DFT results

| formula | system | theory | remark | result |
|---|---|---|---|---|
| gaseous AlCl3(PH3) | name: trichloro(phosphine)aluminium | ωB97M-V without VV10//ωB97X-D3(BJ) | - | dipole moment 5.50 D |
| gas-phase reaction CoCp(C2H4)2 + NH3 → Co(NH2)(C2H4)2 + CpH | - | transition-state theory on PBE0-D3(BJ)//ωB97M-V | not checked against measurements; the products need a change of spin; the barrier from the reactants' complex may be much higher | log10 of the rate per molecule in s⁻¹ under 100 Pa of the co-reactant (200 °C) -14.8; log10 of the rate per molecule in s⁻¹ under 100 Pa of the co-reactant (300 °C) -11.5; log10 of the rate per molecule in s⁻¹ under 100 Pa of the co-reactant (400 °C) -9.3 |
| the gas-phase ligand exchange TiBr4 + SiH2Cl2 → TiBr3Cl + SiH2BrCl | - | CCSD(T)//ωB97X-D3(BJ) | not checked against measurements; its basis overbinds saddles with such heavy atoms, so the barrier is probably too low | activation enthalpy at 298 K (from separated reactants, singlet path) 107.0 kJ/mol |
| gaseous HfCp(NMe2)3⁺ | doublet, cation of: (cyclopentadienyl)tris(dimethylamido)hafnium | ωB97X-D3(BJ) | - | shortest Hf-C distance (center to ligand) 2.463 Å; longest Hf-C distance (center to ligand) 2.527 Å; shortest Hf-N distance (center to ligand) 2.004 Å; longest Hf-N distance (center to ligand) 2.252 Å; smallest Cp-Hf-N angle 107 degrees; largest Cp-Hf-N angle 121 degrees |
| NH₂ at an sulfur site in freestanding monolayer 2H-WS₂ | - | dielectric-dependent range-separated hybrid r2SCAN | - | highest stable charge 1 e; lowest stable charge -1 e |
| non-crystalline Hf₂Si₂O₅N₂ | reaction Si-N + H2O → Si-OH + H-N of one molecule with one Si-N bond, at one 1.7 Å bond picked as typical, with the attacked Si bonded to 2 O and 2 N, and the leaving N to 3 Si at angles of 122° and 123° to the bond, before the molecule comes | r2SCAN+rVV10 | a learned potential made the glass | Bader charge of the attacked Si 3.18 e; Bader charge of the leaving N -2.33 e |
| IrF on N/Ir(211) at an N precoverage of 3.7 atoms/nm² | slab cell with a surface area of 1.09 nm² | rev-vdW-DF2 | - | net Bader charge on the adsorbate -0.15 e; work function change on adsorption 0.24 eV; highest harmonic wavenumber of the adsorbate 596 cm-1 |
| the gas-phase protolysis ZrCl4 + HCOOH → Zr(HCOO)Cl3 + HCl | - | collision-limit rate theory on ωB97M-V//ωB97X-D3(BJ) | this method missed its lab check on rates; no saddle was found, and the real rate may be far lower | log10 of an upper bound on the rate constant in cm³ molecule⁻¹ s⁻¹ (100 °C, high-pressure limit) -9.8; log10 of an upper bound on the rate constant in cm³ molecule⁻¹ s⁻¹ (200 °C, high-pressure limit) -9.7; log10 of an upper bound on the rate constant in cm³ molecule⁻¹ s⁻¹ (300 °C, high-pressure limit) -9.7; log10 of an upper bound on the rate constant in cm³ molecule⁻¹ s⁻¹ (400 °C, high-pressure limit) -9.7 |
| Cu (111), bare | reaction [C5H7O2]* + HfI4 → I* + [C5H7O2]HfI3* at a full inhibitor layer of acetylacetone (enol) (bound by Hacac → C5H7O2* + ½ H2; 2.7 per nm²), in-plane cell area 1.48 nm² | rev-vdW-DF2//r2SCAN+rVV10 | not checked against measurements; from a constrained structure, not a true saddle; the top may be a constrained point on the way into the layer | transition-state energy (relative to the separated reactants) -0.18 eV |
| Ru(CH3C(CH2)CC(CH2)CH3)(EtCp) adsorbed on Ru(10-11) | - | rev-vdW-DF2 | this method missed its lab check; some starts fell apart, so it may be short-lived | formation energy (against Ru(s), CH4(g) and H2(g)) 9.91 eV |
| gas-phase dissociation ZnMe(nBu) → ZnMe + nBu | - | r2SCAN-D4//ωB97X-D3(BJ) | not checked against measurements | bond dissociation energy at 0 K 2.70 eV |
| diamond (C) | fluorine substitutional (FC), spin magnetic moments of 1 and 2 μB in charge states 0 and -1, respectively | r²SCAN | may be a broken-symmetry spin state; this method missed its lab check | transition level above valence band (0/-1) 2.96 eV; transition level below conduction band (0/-1) 1.40 eV |